Calculated properties

When the reaction Rh(C2H4)2(acac)* → Rh(C2H4)(acac)* + C2H4* on Rh(111) precovered with 7.6 CO per nm² (1.57 nm² cell, acac: acetylacetonate) is calculated with optB88-vdW//rev-vdW-DF2 (remark: the same calculation in rev-vdW-DF2 missed its lab check on clean surfaces' barriers; the barrier may be far too high, as the path may not begin at the reactant's lowest pose; a lower path may have been missed; no saddle was found on the path), the activation energy along the proposed path, from the adsorbed reactant is 0.65 eV. We ran HSE06-D3(BJ)//r2SCAN+rVV10 with a ωB97M-V cluster correction on the etch step (*O)SiCl3 + HCl(g) + H2O(g) → *OH + H2O(g) + SiCl4(g) (HCl breaking the last Si-O back bond, with H2O as the proton's relay; once the site has reacted with 1 HCl) on low-quartz SiO2 (0001) surface covered with geminal silanols at 9.7 OH groups per nm² (cell area 1.44 nm²) (remark: not checked against measurements; a proton is already shared or passed in the adsorbed state) and found that its E_coads (both molecules before reaction, negative when bound) is -1.00 eV. When the reaction Si-O + CH3OH → Si-OCH3 + H-O of one molecule with one Si-O bond in Si28B6P4O75 model of BPSG with three B and two P for every 14 Si (at one 1.66 Å bond picked for a low transition state, with the attacked Si bonded to 4 O, and the leaving O to 1 P and 1 Si at an angle of 123° to the bond, with the molecule beside it, before it reacts) is calculated with r2SCAN+rVV10 (remark: the glass is a bond-switching model; other bonds change too), the Bader charge on the attacked Si atom is 3.26 e, the net atomic charge of the leaving O from Bader analysis is -1.59 e, the AIM charge on the oxygen atom from the reactant molecule is -1.21 e and the Bader charge of the transferred hydrogen is 0.65 e. We ran r2SCAN on HSE06 geometries on F on O's site next to P on Si's site in HfSiO4 in I41/amd (charge -1, spin 1/2, about C1 symmetry, nucleus: O with 1 Si at 1.66 Å and 2 Hf at 2.11 to 2.12 Å, 2.71 Å from the atom with the most spin) (remark: this charge is never the stable one; in a test radical the isotropic part was over 25% off the all-electron value) and found that its isotropic part of the ¹⁷O hyperfine tensor is -15.0 MHz and its ¹⁷O anisotropic hfi parameter (A∥ − a)/2 is -1.70 MHz. We ran DD-PBE0 on HSE06 geometries on the F_O–N_O pair in corundum (Al2O3) (charge -1, spin 1/2, about C1 symmetry, nucleus: O with 4 Al at 1.84 to 2.09 Å, 2.09 Å from the atom with the most spin) (remark: this charge is never the stable one) and found that its isotropic part of the ¹⁷O hyperfine tensor is -60.4 MHz, its ¹⁷O anisotropic hfi parameter (A∥ − a)/2 is -4.20 MHz, its CQ(¹⁷O) is 2.59 MHz and its spin density integrated over the atom's Voronoi cell is 0.036 electrons. We ran r2SCAN+rVV10 on S2W in P63/mmc (polytype 2H, shear plane (10-10), shear direction [-12-10], other σij = 0) (remark: this method missed its lab check; in r2SCAN+rVV10 an instability sets in before the peak) and found that its ideal shear strength (first maximum of the true stress) is 13.4 GPa and its ideal-strength-to-shear-modulus ratio is 0.136. When the O_C–S_C pair in 4H-CSi in P63mc (4H polytype, charge +1, spin 1/2, on the hexagonal site of C and the hexagonal site of C, about C1 symmetry, nucleus: Si with 1 O at 1.77 Å and 3 C at 1.84 to 1.88 Å, 3.22 Å from the atom with the most spin) is calculated with PBEsol on HSE06 geometries (remark: probably depends on the cell's size; sensitive to the k-mesh; rough, as it's sensitive to the k-mesh; the isotropic part lacks core polarization), the Si-29 contact hyperfine constant is -52.9 MHz and the b(²⁹Si) (A∥ = a + 2b) is -1.14 MHz. When Ca-doped Σ9 (114)[1-10] symmetric tilt grain boundary in bcc Mo (solute on the Mo site 1.4 Å away from the interface plane, boundary area of 0.84 nm² per solute atom) is calculated with DFT (r2SCAN) (remark: this method missed its lab check), the ΔE_seg (bulk Mo substitutional reference, negative = exothermic segregation) is -1.24 eV.